Task: estimate the r2SCAN+rVV10 result for rhombohedral ordered SrSe₀.₅S₀.₅ (R3̄m, rhombohedral) (temp. 600 K).
Answer: 100 × F_cubic/F_harmonic at classical thermal displacements 25, 4ph percentage of the scattering rate of heat-carrying modes 16 and percentage contribution of tunneling to thermal conductivity 3

Q: What does r2SCAN+rVV10 give for gallium antimonide (temp. 300 K)?
A: The 100 × F_cubic/F_harmonic at classical thermal displacements is 17, the 4ph percentage of the scattering rate of heat-carrying modes is 22 and the percentage contribution of tunneling to thermal conductivity is 0.00.